Calculated properties

HSE06 on r²SCAN geometries predicts that an O atom (bonded to 3 In and 1 Zn at 2.13 to 2.28 Å) in amorphous In-Zn oxide (In:Zn = 1:3) (defect-free, quenched sample 5) (remark: such values missed their lab check; a learned potential made the glass) has a quadrupole coupling C_Q of ¹⁷O of -2.96 MHz. RPBE predicts that TaAl3 in I4/mmm (D022 structure, under a constant hydrostatic tension of 2 GPa, in tension along [100], other stresses relaxed, stress and strain counted from the hydrostatic state) has a true tensile stress (at 1% tensile strain) of 1.92 GPa, a true tensile stress (at 2.5% tensile strain) of 4.73 GPa, a true tensile stress (at 5% tensile strain) of 9.11 GPa, a true tensile stress (at 7.5% tensile strain) of 12.9 GPa, a true tensile stress (at 10% tensile strain) of 16.0 GPa and a true tensile stress (at 12.5% tensile strain) of 18.1 GPa. r²SCAN+rVV10 predicts that the etch step *GaF + HF(g) → *GaF-F + H (on 1 O), where F is shared with Ga (HF splitting its H-F bond; once the site has reacted with 1 HF) on bare β-Ga2O3(010) (1.37 nm² cell) (remark: a surface atom is also pulled from its site; the surface is metastable, as it has a lower form; charges from the smooth valence density) has a total Bader charge of the atoms that came from the gas (with the products adsorbed) of -0.06 e. r²SCAN+rVV10 predicts that the etch step (*O)3Si(OCH3) + HCl(g) → (*O)2SiCl(OCH3) + *OH (HCl breaking the Si-O back bond) on α-cristobalite SiO₂(101) with 4.9 OCH₃ per nm² (cell area 1.63 nm²) has a zero-point correction to the activation barrier (from the adsorbed state) of 0.07 eV, a zero-point correction to the transition-state energy (relative to the separated reactants) of 0.12 eV, a zero-point correction to the adsorption energy before reaction of 0.05 eV and a zero-point correction to the reaction energy (from the separated reactants to the product) of 0.12 eV. rev-vdW-DF2 gives P adsorbed on Rh(111) (phosphorus coverage of 1.8 nm⁻², most stable position) a vibrational frequency of P in the fixed host (lowest of three modes) of 233 cm⁻¹, a vibrational frequency of P in the fixed host (middle of three modes) of 234 cm⁻¹ and a vibrational frequency of P in the fixed host (highest of three modes) of 355 cm⁻¹. PBEsol on rescaled r²SCAN geometries gives an unsupported (111) film with a thickness of 0.38 nm, made of TaN in Fm3̄m (thickness 3 atomic layers, two Ta-terminated surfaces, T = 300 K, I ∥ [101̄]) (remark: not checked against measurements) a ballistic conductance per width of 5.37 G₀/nm, a ballistic conductance per cross-sectional area of 1.10 ×10¹⁵ S/m², a ratio to the bulk's ballistic conductance per area of 0.659 and a ratio to the bulk's conductivity (at the same constant relaxation time) of 0.410. PBE0-D3(BJ)/SMD//B3LYP-D4 predicts that the reaction of H₃O⁺(aq) with the SiGe model cluster SiH(GeH₃)(OH)-GeH₃ that hydrolyzes the Si–Ge bond (with 3 extra water molecules treated explicitly, 1 mol L⁻¹ etchant, direct pathway involving no adduct) (remark: this method missed its lab check; the change with temperature is unreliable; probably too high, as the hydronium must stay beside the bond; ωB97M-V's barriers for Ge and SiGe are far above those from measured etch rates) has a log10 of the Eyring rate per bond in s⁻¹ (80 °C, 1 mol/L of etchant) of -9.0 and a log10 of the Eyring rate per bond in s⁻¹ (160 °C, 1 mol/L of etchant) of -7.0. r²SCAN+rVV10//rev-vdW-DF2 predicts that CH3O adsorbed on Al-terminated Ni2Al3(10-11) (remark: the same calculation in rev-vdW-DF2 missed its lab check) has a formation energy (against CH4(g), H2O(g) and H2(g)) of -0.79 eV. hybrid DFT (HSE06) predicts that tetragonal Hf₀.₂₅Zr₀.₇₅O₂:Si (P42/nmc, Si at 3.12% of cations) (stress-free, Zr₂₄Hf₇SiO₆₄ SQS supercell, one configuration) (remark: the same calculation in r2SCAN+rVV10 missed its lab check) has a mean static permittivity (at fixed strain) of 51.2, a lowest principal static permittivity (at fixed strain) of 19.6, a middle principal static permittivity (at fixed strain) of 66.5 and a highest principal static permittivity (at fixed strain) of 67.7. ωB97M-V/SMD//B3LYP-D4 gives the 2nd intermediate in Si-N cleavage with H₂F₃⁻(aq) as the etching species and the Si(CH₃)(NH₂)₂-NHSiH₃ cluster standing in for SiCN (3 further explicit waters, etchant at 1 mol/L, associative path; at this point: adduct) a Si-N Wiberg bond order (bond to the leaving group) of 0.80, an intrinsic atomic orbital charge on the central Si of 1.72 e, an intrinsic atomic orbital charge on the leaving N of -1.16 e and a Si-F Wiberg bond order (new bond) of 0.47. r²SCAN with a full core hole predicts that an O atom (neighbours Zn at 1.97 Å (which has 4 O), In at 2.07 Å (5 O), Zn at 2.07 Å (4 O), In at 2.20 Å (5 O)) in a-InGaZnO₄ (cooling rate 270 K/ps) (no defects, quench #5, broadening = 1 eV, energy calibrated to expt. ZnO peak) (remark: not checked against measurements; a learned potential made the glass) has a peak cross-section of the O K-edge absorption (1st of 3 peaks) of 0.97 Mb, a peak cross-section of the O K-edge absorption (2nd of 3 peaks) of 1.21 Mb and a peak cross-section of the O K-edge absorption (3rd of 3 peaks) of 0.39 Mb. HSE06-D3(BJ)//r²SCAN+rVV10 gives the ligand transfer F* + SiCl3(CH3) → Cl* + SiFCl2(CH3), which hands Cl to a top Zr atom (originally bonded to 6 F) on (100) face of β-ZrF₄ (1.54 nm² supercell) (remark: not checked against measurements) an adsorption energy before reaction (negative if bound) of -0.69 eV, a reaction energy (from the separated reactants to the separated products) of -0.24 eV, a reaction energy (from the separated reactants to the adsorbed products, before desorption) of -0.74 eV and a desorption energy of the gaseous product of 0.50 eV.